Relaxed structures from a DFT study of interstitial Be at the In core of the 90° Shockley partial in InP (F-43m)

They can include metastable forms and reference structures, such as a clean host or a free molecule. Learned potentials proposed many of the starting structures, and made any amorphous part.

The defect in the dipole's cell (BeIn288P288, charge +1, net moment 1 μB), relaxed in r2SCAN:
577
Lattice="20.4103 -20.5032 0.021 22.9027 20.5032 -0.0398 0 0 16.707" pbc="T T T"
P 16.277 -14.086 0.019
In 18.69 -13.226 0.015
P 11.42 -10.666 0.025
P 18.669 -10.661 0.012
In 13.841 -9.789 0.013
In 21.084 -9.814 0.008
In 28.272 -9.839 0.004
P 21.133 -7.254 0.006
P 28.286 -7.292 0.002
In 30.684 -6.46 0.017
In 8.942 -6.383 0.009
In 16.332 -6.373 0.007
In 23.544 -6.392 0.001
P 37.659 -3.896 0.014
P 16.487 -3.815 0.005
In 18.939 -2.969 -0.001
P 19.359 -0.436 0.005
Be 15.105 0.768 0.005
P 15.125 2.929 -0.011
P 36.87 2.937 0.002
P 22.087 2.997 -0.012
In 17.434 3.933 -0.004
In 39.274 3.852 -0.015
P 24.609 6.422 -0.01
P 31.89 6.359 0.034
P 17.454 6.463 0.005
In 12.674 7.238 -0.008
In 34.314 7.245 0.001
In 19.85 7.298 -0.006
In 27.032 7.261 -0.006
P 12.653 9.774 -0.007
P 19.838 9.843 0.001
P 27.056 9.824 -0.009
In 15.042 10.64 0.032
In 22.235 10.697 -0.012
In 29.475 10.675 0.004
P 22.167 13.25 -0.017
P 29.434 13.241 -0.018
In 17.371 14.063 0.001
In 24.568 14.095 -0.024
In 19.608 17.51 -0.024
In 31.884 3.773 0.096
P 14.994 13.182 0.08
In 33.108 -3.061 0.226
P 33.815 -0.647 0.758
P 15.679 -0.268 1.846
P 35.964 -0.531 1.889
P 12.743 -3.695 1.991
In 15.257 -2.819 2.011
P 30 -0.504 1.998
In 4.551 0.431 2.046
In 25.393 0.443 1.983
P 11.496 2.95 2.019
In 13.912 3.845 2.031
In 6.727 3.904 2.048
In 23.205 17.515 2.049
P 22.846 20.065 2.048
P 17.615 -17.505 2.103
In 20.014 -16.64 2.101
P 19.907 -14.083 2.1
P 27.079 -14.06 2.077
In 15.026 -13.264 2.109
In 22.308 -13.231 2.097
P 15.036 -10.678 2.103
P 22.281 -10.676 2.094
P 29.456 -10.697 2.088
In 31.866 -9.898 2.091
In 10.216 -9.77 2.115
In 17.459 -9.808 2.104
In 24.679 -9.815 2.094
P 31.848 -7.367 2.087
P 24.714 -7.265 2.088
P 10.23 -7.175 2.095
P 17.514 -7.236 2.106
In 19.944 -6.393 2.096
In 27.116 -6.428 2.085
In 12.669 -6.293 2.056
P 5.175 -3.852 2.097
P 27.212 -3.873 2.071
P 20.097 -3.833 2.099
In 7.58 -2.955 2.095
In 22.525 -2.963 2.078
In 29.609 -3.045 2.076
In 36.498 -3.022 2.112
P 6.928 -0.458 2.056
P 22.944 -0.424 2.057
In 18.15 0.445 2.056
In 40.843 0.444 2.06
P 4.365 2.989 2.062
P 18.523 2.991 2.087
P 25.72 2.99 2.057
In 35.559 3.699 2.103
In 28.18 3.816 2.06
In 20.92 3.861 2.081
P 35.511 6.312 2.078
P 13.857 6.391 2.072
P 21.01 6.417 2.084
P 28.251 6.388 2.076
In 30.686 7.232 2.127
In 9.067 7.269 2.059
In 16.248 7.264 2.093
In 23.413 7.28 2.079
P 16.24 9.805 2.112
P 23.432 9.837 2.079
P 30.708 9.819 2.094
In 18.631 10.675 2.09
In 25.842 10.685 2.077
P 18.572 13.225 2.09
P 25.79 13.245 2.068
In 20.958 14.094 2.075
In 28.202 14.095 2.071
P 20.823 16.646 2.058
In 34.221 -6.497 2.209
P 33.042 2.866 2.23
P 34.157 -3.968 2.346
In 32.339 0.38 2.554
In 10.664 0.532 2.565
In 28.816 0.426 4.035
In 37.201 0.422 3.989
In 8.229 0.6 3.967
P 30.643 -4.071 4.146
P 16.399 -3.729 4.148
P 26.43 -0.444 4.129
P 39.673 -0.43 4.135
In 21.74 0.448 4.143
In 14.773 0.473 4.099
P 7.91 3.124 4.144
In 10.309 3.945 4.091
In 24.517 3.856 4.147
P 24.426 16.65 4.141
In 19.645 17.535 4.149
P 21.221 -17.508 4.189
In 23.612 -16.646 4.185
P 16.284 -14.088 4.191
P 23.506 -14.095 4.186
In 18.696 -13.227 4.188
In 25.895 -13.235 4.18
P 11.422 -10.676 4.196
P 18.676 -10.665 4.186
P 25.856 -10.69 4.18
In 28.256 -9.873 4.177
In 13.835 -9.766 4.181
In 21.089 -9.818 4.183
P 21.137 -7.261 4.18
P 28.252 -7.336 4.174
P 13.86 -7.174 4.168
In 30.664 -6.589 4.177
In 23.544 -6.398 4.176
In 9.015 -6.265 4.181
In 16.298 -6.313 4.168
P 37.699 -3.877 4.189
P 23.68 -3.844 4.167
P 9.036 -3.645 4.157
In 3.92 -2.994 4.179
In 11.608 -2.977 4.177
In 26.089 -2.99 4.159
In 18.888 -2.946 4.169
P 12.374 -0.498 4.163
P 3.519 -0.449 4.182
P 19.28 -0.406 4.179
In 1.112 0.442 4.172
P 29.363 2.943 4.174
P 14.964 3.016 4.177
P 22.093 2.992 4.163
P 36.871 2.975 4.179
In 17.369 3.864 4.172
In 39.289 3.852 4.15
P 31.886 6.342 4.235
P 17.422 6.414 4.183
P 24.62 6.42 4.16
P 10.283 6.471 4.151
In 34.314 7.233 4.166
In 12.688 7.274 4.153
In 19.821 7.272 4.17
In 27.042 7.276 4.158
P 12.656 9.809 4.167
P 19.829 9.823 4.173
P 27.078 9.848 4.161
In 15.056 10.637 4.204
In 22.226 10.687 4.167
In 29.499 10.721 4.172
P 15.023 13.17 4.247
P 22.167 13.242 4.162
P 29.497 13.307 4.154
In 17.388 14.078 4.181
In 24.567 14.095 4.156
In 31.867 3.752 4.312
In 32.936 -3.116 4.435
P 32.26 -0.628 5.07
P 30.187 -0.637 5.922
P 36.17 -0.473 6.138
P 7.22 -0.377 6.133
P 17.512 -7.214 6.247
P 20.089 -3.831 6.246
In 29.594 -3.128 6.221
In 22.517 -2.966 6.249
In 7.636 -2.928 6.23
P 22.905 -0.425 6.234
In 4.765 0.444 6.207
In 25.323 0.462 6.227
In 40.873 0.453 6.202
P 4.41 2.991 6.243
P 25.693 3.003 6.245
P 11.452 3.087 6.233
In 20.915 3.858 6.25
In 28.137 3.854 6.231
In 9.083 7.284 6.25
In 23.417 7.279 6.246
In 25.851 10.693 6.248
P 25.808 13.258 6.241
In 28.222 14.118 6.237
P 20.839 16.654 6.24
In 23.223 17.523 6.236
P 22.887 20.074 6.229
P 17.615 -17.499 6.284
In 20.023 -16.639 6.281
P 19.907 -14.081 6.281
P 27.098 -14.047 6.278
In 15.072 -13.214 6.276
In 22.312 -13.234 6.277
P 22.28 -10.678 6.275
P 29.465 -10.681 6.269
P 15.053 -10.643 6.267
In 31.871 -9.875 6.281
In 10.214 -9.778 6.281
In 17.471 -9.783 6.264
In 24.679 -9.821 6.269
P 24.709 -7.27 6.266
P 31.853 -7.339 6.287
P 10.222 -7.184 6.272
In 27.116 -6.452 6.267
In 19.945 -6.387 6.26
In 12.67 -6.341 6.294
P 27.197 -3.901 6.255
P 5.219 -3.819 6.255
P 12.752 -3.756 6.328
In 36.512 -3.018 6.266
In 15.252 -2.892 6.295
In 18.126 0.449 6.302
In 11.522 0.578 6.261
P 18.507 2.991 6.266
In 6.763 3.92 6.26
In 13.869 3.921 6.271
In 35.652 3.852 6.282
P 21.01 6.417 6.256
P 28.236 6.415 6.255
P 35.558 6.416 6.262
P 13.853 6.453 6.254
In 16.258 7.276 6.275
In 30.67 7.256 6.296
P 16.248 9.817 6.293
P 23.439 9.84 6.252
P 30.7 9.834 6.266
In 18.642 10.673 6.263
P 18.589 13.219 6.26
In 20.971 14.101 6.253
In 34.241 -6.506 6.352
P 34.193 -3.966 6.449
P 15.651 -0.347 6.364
P 33.233 2.937 6.413
In 33.868 0.452 6.765
In 29.116 0.433 8.149
P 26.62 -0.431 8.233
In 37.357 0.409 8.192
P 30.785 -3.874 8.345
P 37.688 -3.912 8.349
P 16.474 -3.817 8.348
P 23.685 -3.829 8.339
In 11.287 -3.002 8.326
In 18.927 -2.975 8.349
In 26.097 -2.959 8.329
P 10.537 -0.511 8.28
P 3.637 -0.42 8.333
P 19.354 -0.441 8.338
P 39.75 -0.442 8.301
In 1.185 0.444 8.337
In 8.172 0.48 8.335
In 21.762 0.453 8.322
P 7.948 3.029 8.335
P 22.085 2.999 8.341
P 29.397 2.974 8.293
In 24.505 3.872 8.332
In 39.294 3.866 8.338
P 24.606 6.427 8.342
P 10.277 6.456 8.337
In 12.676 7.28 8.347
In 19.85 7.302 8.348
In 27.028 7.268 8.346
P 12.658 9.809 8.344
P 27.053 9.831 8.344
In 22.245 10.705 8.344
P 29.434 13.248 8.336
P 22.188 13.262 8.342
In 17.392 14.048 8.346
In 24.592 14.113 8.334
P 24.469 16.672 8.321
In 19.635 17.506 8.328
P 21.246 -17.508 8.361
In 23.637 -16.647 8.358
P 16.28 -14.075 8.373
P 23.525 -14.09 8.36
In 18.693 -13.212 8.366
In 25.904 -13.191 8.359
P 11.415 -10.663 8.379
P 18.666 -10.646 8.362
P 25.883 -10.648 8.358
In 13.843 -9.808 8.368
In 21.085 -9.807 8.359
In 28.292 -9.827 8.362
P 28.31 -7.275 8.357
P 13.898 -7.237 8.357
P 21.129 -7.246 8.355
In 8.944 -6.388 8.365
In 16.33 -6.378 8.356
In 23.542 -6.389 8.351
In 30.711 -6.438 8.368
P 8.847 -3.824 8.351
In 3.974 -2.973 8.356
P 36.884 2.948 8.358
P 15.026 3.116 8.364
In 31.878 3.775 8.442
In 10.31 3.925 8.362
In 17.409 3.921 8.357
P 31.886 6.359 8.383
P 17.456 6.459 8.361
In 34.307 7.253 8.35
P 19.846 9.85 8.355
In 15.054 10.65 8.382
In 29.472 10.68 8.355
P 15.007 13.191 8.428
In 14.557 0.609 8.541
In 33.188 -3.082 8.609
P 33.928 -0.611 9.217
In 12.101 0.582 9.965
P 35.983 -0.616 10.109
P 12.77 -3.735 10.339
P 30.019 -0.5 10.317
In 25.39 0.448 10.325
In 20.038 -16.634 10.446
P 19.913 -14.078 10.447
P 27.096 -14.05 10.439
In 22.317 -13.229 10.443
P 22.285 -10.673 10.442
In 24.684 -9.812 10.445
P 31.847 -7.367 10.445
P 24.717 -7.259 10.437
In 19.939 -6.392 10.448
In 27.121 -6.424 10.436
In 12.676 -6.319 10.413
P 27.22 -3.867 10.415
P 20.09 -3.832 10.449
In 22.519 -2.96 10.426
In 29.618 -3.042 10.424
In 15.294 -2.912 10.431
P 22.946 -0.422 10.396
In 40.859 0.456 10.399
P 4.406 2.988 10.434
P 11.472 3.034 10.427
P 18.528 2.996 10.44
P 25.721 2.995 10.404
In 35.541 3.72 10.436
In 28.177 3.822 10.41
In 6.759 3.916 10.41
In 20.925 3.87 10.434
In 13.829 3.971 10.427
P 35.507 6.324 10.427
P 21.015 6.426 10.439
P 28.249 6.393 10.426
P 13.862 6.493 10.448
In 9.085 7.27 10.432
In 23.419 7.289 10.435
P 23.44 9.847 10.436
P 30.706 9.824 10.444
In 18.644 10.686 10.446
In 25.851 10.699 10.434
P 18.583 13.234 10.447
P 25.81 13.262 10.428
In 20.97 14.101 10.431
In 28.223 14.12 10.431
P 20.836 16.656 10.419
In 23.221 17.524 10.403
P 22.871 20.074 10.364
P 17.633 -17.496 10.453
In 15.025 -13.259 10.463
P 15.035 -10.675 10.465
P 29.462 -10.695 10.453
In 31.869 -9.899 10.454
In 10.214 -9.767 10.472
In 17.455 -9.799 10.458
P 10.229 -7.175 10.455
P 17.505 -7.226 10.467
P 5.22 -3.819 10.46
In 36.507 -3.126 10.453
In 7.641 -2.94 10.477
P 7.211 -0.392 10.517
P 15.89 -0.413 10.489
In 4.758 0.441 10.457
In 18.28 0.444 10.453
In 30.682 7.239 10.475
In 16.27 7.288 10.45
P 16.254 9.826 10.465
In 34.226 -6.532 10.565
P 33.03 2.883 10.582
P 34.16 -4 10.733
In 32.33 0.408 10.945
P 12.395 -0.444 12.324
P 39.551 -0.43 12.403
In 28.821 0.423 12.365
In 37.06 0.423 12.379
P 21.222 -17.508 12.539
In 23.612 -16.645 12.536
P 16.273 -14.096 12.542
P 23.503 -14.095 12.536
In 18.689 -13.233 12.534
In 25.892 -13.235 12.535
P 18.671 -10.67 12.536
P 25.852 -10.691 12.534
In 28.253 -9.876 12.538
In 13.833 -9.758 12.546
In 21.086 -9.82 12.531
P 21.134 -7.262 12.53
P 28.246 -7.339 12.529
P 13.861 -7.165 12.541
In 30.659 -6.597 12.537
In 23.54 -6.397 12.524
In 9.026 -6.251 12.546
P 30.63 -4.079 12.497
P 23.677 -3.842 12.513
P 9.063 -3.632 12.54
In 3.921 -2.994 12.532
In 18.903 -2.951 12.535
In 26.085 -2.986 12.501
In 11.645 -2.91 12.487
P 3.512 -0.45 12.486
P 26.432 -0.439 12.469
In 1.103 0.442 12.496
In 21.809 0.449 12.516
P 29.361 2.943 12.52
P 14.965 3.002 12.49
P 22.11 2.998 12.511
P 36.846 2.974 12.507
P 7.911 3.125 12.524
In 39.28 3.844 12.49
In 10.326 3.909 12.537
In 17.362 3.858 12.526
In 24.529 3.862 12.499
P 10.289 6.444 12.526
P 17.426 6.411 12.536
P 24.627 6.425 12.514
In 34.312 7.237 12.523
In 12.683 7.279 12.548
In 19.823 7.273 12.527
In 27.048 7.279 12.514
P 12.651 9.812 12.539
P 19.83 9.825 12.532
P 27.084 9.851 12.516
In 22.227 10.689 12.524
In 29.505 10.726 12.526
P 22.167 13.244 12.52
P 29.507 13.313 12.512
In 17.385 14.064 12.541
In 24.567 14.095 12.511
P 24.425 16.651 12.498
In 19.619 17.534 12.492
P 11.423 -10.673 12.552
In 16.305 -6.327 12.557
P 37.682 -3.887 12.565
P 16.419 -3.751 12.582
P 19.378 -0.424 12.566
In 14.796 0.443 12.627
P 31.881 6.358 12.585
In 15.056 10.625 12.562
P 15.021 13.157 12.608
In 8.193 0.598 12.669
In 31.855 3.775 12.665
In 32.918 -3.126 12.808
P 32.225 -0.638 13.395
In 10.685 0.557 13.913
P 30.161 -0.65 14.265
P 36.091 -0.476 14.529
In 40.759 0.437 14.511
P 22.789 20.069 14.512
P 17.586 -17.509 14.624
In 19.995 -16.647 14.62
P 19.892 -14.089 14.627
P 27.08 -14.057 14.636
In 15.067 -13.219 14.634
In 22.296 -13.237 14.622
P 22.27 -10.682 14.624
P 29.455 -10.699 14.628
P 15.052 -10.646 14.626
In 31.859 -9.886 14.649
In 10.222 -9.768 14.638
In 17.475 -9.798 14.625
In 24.669 -9.824 14.619
P 31.84 -7.353 14.648
P 24.699 -7.274 14.617
P 10.236 -7.171 14.632
P 17.524 -7.234 14.62
In 27.104 -6.456 14.618
In 19.952 -6.393 14.619
In 12.671 -6.273 14.649
P 5.181 -3.856 14.611
P 27.173 -3.904 14.601
P 20.104 -3.837 14.61
In 29.569 -3.142 14.571
In 7.59 -2.962 14.59
In 22.53 -2.967 14.607
In 36.474 -3.018 14.638
P 6.924 -0.469 14.59
P 22.941 -0.428 14.614
In 4.555 0.434 14.615
In 18.177 0.447 14.645
In 25.355 0.46 14.591
P 4.371 2.991 14.61
P 18.529 2.995 14.61
P 25.701 3.003 14.6
In 13.932 3.846 14.633
In 28.145 3.85 14.588
In 35.632 3.835 14.64
In 6.731 3.909 14.62
In 20.928 3.859 14.596
P 13.86 6.391 14.622
P 21.015 6.417 14.61
P 28.242 6.413 14.609
P 35.557 6.404 14.612
In 9.071 7.265 14.608
In 16.25 7.264 14.626
In 23.42 7.275 14.602
P 23.436 9.833 14.608
P 30.707 9.841 14.621
In 18.632 10.669 14.62
In 25.847 10.679 14.603
P 18.574 13.217 14.625
P 25.794 13.239 14.596
In 20.955 14.102 14.604
In 28.205 14.09 14.592
P 20.809 16.658 14.587
In 23.193 17.522 14.579
In 34.228 -6.521 14.709
P 12.745 -3.669 14.688
In 15.265 -2.814 14.703
P 11.515 2.936 14.652
In 30.674 7.262 14.655
P 16.24 9.805 14.65
P 34.166 -3.99 14.811
P 33.209 2.947 14.751
P 15.707 -0.267 14.884
In 33.744 0.446 15.136
In 29.138 0.424 16.516
P 26.637 -0.435 16.601
In 37.294 0.378 16.626
In 12.652 0.914 16.59
P 21.196 -17.51 16.709
In 23.584 -16.64 16.71
P 23.498 -14.088 16.711
In 25.88 -13.199 16.71
P 25.865 -10.658 16.71
P 13.892 -7.209 16.706
P 30.73 -3.911 16.696
P 8.834 -3.816 16.702
P 23.689 -3.833 16.698
In 3.925 -2.999 16.702
In 26.1 -2.961 16.688
In 11.256 -2.935 16.697
P 3.414 -0.469 16.679
P 10.469 -0.44 16.685
P 39.716 -0.44 16.657
In 1.015 0.434 16.667
In 8.007 0.434 16.668
In 21.767 0.451 16.691
P 7.913 2.995 16.686
P 29.403 2.969 16.651
In 10.273 3.882 16.683
In 24.508 3.866 16.688
P 10.27 6.416 16.689
P 24.424 16.649 16.665
